Calculated properties

We ran DFT-r2SCAN on VFeSb (space group F-43m) and found that its average volume per atom is 15.9 Å³/atom.